{"formula": "Sr2BiI", "sg": "R-3m", "xc": "r2SCAN+rVV10", "magnetization M [μB/atom]": 0.00}
{"formula": "Ga₂BeSe₄", "sg": "I4̄2m", "xc": "r2SCAN", "magnetization M [μB/atom]": 0.00}
{"formula": "vacancy-ordered double perovskite K2TiCl6", "sg": "Fm-3m", "xc": "r2SCAN+rVV10", "magnetization M [μB/atom]": 0.00}
{"formula": "chalcopyrite CuGaSe2", "sg": "I-42d", "xc": "r2SCAN", "magnetization M [μB/atom]": 0.00}
{"formula": "Ba2PCl", "sg": "R-3m", "xc": "r2SCAN+rVV10", "magnetization M [μB/atom]": 0.00}
{"formula": "Ag₂GeS₃", "sg": "Cmc2₁", "xc": "r2SCAN", "magnetization M [μB/atom]": 0.00}
{"formula": "Ga₂AgTe₃I", "sg": "Cm", "xc": "r2SCAN+rVV10", "magnetization M [μB/atom]": 0.00}